First-principles data

Within r2SCAN + SOC, barium squarate (BaC4O4) (#140) is found to have an energy separation of the spin-split valence bands of 0.00 meV, a valence-band spin-splitting coefficient α of 0.00 eV Å, a spin-splitting energy ΔE (CB) of 0.00 meV and a spin-splitting parameter α of the conduction band of 0.00 eV Å. Within r²SCAN, La7Pt5Ag (#63) is found to have a maximum ρλ over the transport axes of 39.9 ×10⁻¹⁶ Ω m². Within r²SCAN, Ba2Sn6Bi (#164) is found to have a mean atoms-in-molecules (AIM) basin volume for Ba of 29.9 Å^3, a mean atoms-in-molecules (AIM) basin volume for Sn of 32.7 Å^3 and a mean atoms-in-molecules (AIM) basin volume for Bi of 35.7 Å^3. Nb2WS6 (C2/m) was studied in r2SCAN+rVV10, where its wavelength of the reflectance dip equals 410 nm and its dip reflectance equals 22 %. La2Ni4CuSn3 (#115) was studied in r²SCAN, where its reflectance (λ = 450 nm) equals 43 %, its reflectance (λ = 550 nm) equals 46 %, its reflectance (λ = 633 nm) equals 53 % and its reflectance (λ = 650 nm) equals 55 %. RbTl2V3F12 (#166) was studied in r2SCAN+U, where its mean atoms-in-molecules (AIM) basin volume for Rb equals 22.8 Å^3, its mean atoms-in-molecules (AIM) basin volume for Tl equals 33.4 Å^3, its mean atoms-in-molecules (AIM) basin volume for V equals 7.8 Å^3 and its mean atoms-in-molecules (AIM) basin volume for F equals 14.9 Å^3. C7H10N2O2 (#2) was studied in HSE, where its calculated electronic band gap equals 4.48 eV. Zn3In2F8 (#12) was studied in r2SCAN+rVV10, where its bulk modulus K equals 23 GPa.